DFT results

Task: estimate the HSE06 result for the (1 0 0) face of PdPtGe (space group I-4m2, No. 119) (6.0 Å film) (remark: doubtful: the k-mesh, or the interpolation on it, may be too coarse).
Answer: E_vac − E_F 4.71 eV

Task: estimate the PBEsol result for a (11-20) slab of LaNiSi2 (about 8 Å thick (on the ordered crystal's own axes), with Y for the outermost La).
Answer: E_vac − E_F 4.18 eV

Q: What does HSE06 give for the (1 0 0) face of LaRhPdSi2 (space group I-4m2, No. 119) (6.2 Å film)?
A: The E_vac − E_F is 3.75 eV.

Task: estimate the HSE06 result for a (100) slab of Zr2PtSi2Ge (about 8 Å thick (on the ordered crystal's own axes), with Sn for the outermost Ge) (remark: doubtful: this k-mesh is coarse for a metal).
Answer: E_vac − E_F 4.17 eV

Task: estimate the HISS result for the (1 0 0) face of Au4In2SnSb (space group I4/mmm, No. 139) (14.0 Å film).
Answer: E_vac − E_F 4.35 eV

Task: estimate the MS-B86bl result for the (11-20) face of LuScO2 (space group R-3m, No. 166) (8.6 Å film).
Answer: E_vac − E_F 2.41 eV

Task: estimate the r2SCAN result for the (1 0 1) face of V8Cr (space group I4/mmm, No. 139) (11.1 Å film).
Answer: E_vac − E_F 3.80 eV

Q: What does HSE06 give for the (1 1 0) face of Hf2RuRh (space group P4/mmm, No. 123) (4.5 Å film)?
A: The E_vac − E_F is 4.03 eV.

Q: What does GAM give for arsenic at the sulfur position (As_S) in a sheet of niobium disulfide (1 in 24)?
A: The E_vac − E_F is 5.38 eV.

Q: What does HISS+SOC give for the (100) surface of CaPtAuAl2 (space group P4/nmm) (6.4 Å film)?
A: The E_vac − E_F is 3.97 eV.

Task: estimate the r2SCAN result for the (100) surface of PdZrAs2 (space group P4/nmm) (13.5 Å film).
Answer: E_vac − E_F 4.55 eV

Task: estimate the PBEsol result for the (1 0 0) face of Pd7Au3 (space group C2/m, No. 12) (14.0 Å film).
Answer: E_vac − E_F 5.15 eV